Formula  Space group  Method  abs. cross section per particle volume (small sphere in water, 400–700 nm) [μm²/μm³]  abs. cross section per particle volume (small sphere in water, 700–1350 nm) [μm²/μm³]
LaPt2Ga2  I4/mmm  r2SCAN meta-GGA  27  4.8
Ir5Ru2Mn  I4/mmm  r2SCAN meta-GGA  7.1  2.1
V2CoIr  P4/mmm  r2SCAN meta-GGA  8.1  3.3
Zr4SbAsP2  P-6m2  r2SCAN meta-GGA  14  5.7
Nb4CAs2  Pbam  r2SCAN meta-GGA  14  4.7
Fe4NbZr  F-43m  r2SCAN meta-GGA  11  3.4
La2PdPt  Amm2  r2SCAN meta-GGA  17  8.6
Ni3La2Si  P63/mmc  r2SCAN meta-GGA  13  4.1
Al2Zn9La3  Immm  r2SCAN meta-GGA  13  4.3
Sr2Ni3AgAs4  P-4m2  r2SCAN meta-GGA  25  6.9
Zn3Mg8Sr3  Immm  r2SCAN meta-GGA  22  3.7
GaAu4Mg2  C2/m  r2SCAN meta-GGA  13  3.3
WNb6Ta  P4/mmm  r2SCAN meta-GGA  13  5.0
In2Pd4MgSc  R-3m  r2SCAN meta-GGA  24  6.5
Pt2Mg  C2/m  r2SCAN meta-GGA  16  4.3
AlZnB  P3m1  r2SCAN meta-GGA  6.9  2.6